Simulation summary

Ti6Nb3NiPd2 (Cmmm)
functional: r2SCAN+rVV10
volume: 16 Å³ per atom

Au (Fm-3m), +1% uniaxial strain along [110]
functional: vdW-DF3-opt2
density of states within about 0.2 eV of the Fermi level: 0.285 states/eV per atom
mean Fermi velocity: 13.47 10⁵ m/s
energy relative to the unstrained cell: 0.296 meV/atom
uniaxial stress, positive in tension: 0.645 GPa

L21 Co₂FeSi, uniaxial strain ∥ [001]: -3.6%
functional: r2SCAN
remark: doubtful
spin polarisation near the Fermi level: 35.37 %

Hf₄RhZn (P4/mmm, No. 123), (001) in-plane biaxial strain of +3%
functional: r2SCAN+SOC
density of states within about 0.2 eV of the Fermi level: 0.574 states/eV per atom
energy relative to the unstrained cell: 20.52 meV/atom
mean in-plane stress, positive in tension: 5.671 GPa

Rb2NaTa3O9 (P-3m1)
functional: HISS+SOC
mean electron mass: 0.41 electron masses

ZrTe₂ (R3̄m, No. 166)
functional: rev-vdW-DF2
volume: 31 Å³ per atom

YFe₂SiP (I4mm, No. 107)
functional: vdW-DF2
calculated band gap: 0.0 eV

Sn₃ZnO₄ (Amm2, No. 38), -3% equibiaxial strain in (001), other strain components zero
functional: HSE06+D3
remark: without LO-TO splitting
top optical phonon: 584 cm⁻¹